Computed values

With GGA-PBEsol, we obtain for ScB₃N₄ (P4̄3m, #215) (P-42m order) a strong-absorption edge at α = 10 × 10⁴ cm⁻¹ of 3.558 eV, a reflectivity at 589 nm of 21.25 %, a n at 589 nm of 2.711, an extinction coefficient k at 589 nm of 0.000 and a n at 193 nm of 2.563.

Calculations on NbAuS₃ (P2₁/m, #11) with MS0 yield a strong-absorption edge at α = 10 × 10⁴ cm⁻¹ of 1.431 eV, a reflectivity at 589 nm of 35.14 %, a n at 589 nm of 3.473, an extinction coefficient k at 589 nm of 1.187, a n at 193 nm of 1.749 and an extinction coefficient k at 193 nm of 1.974.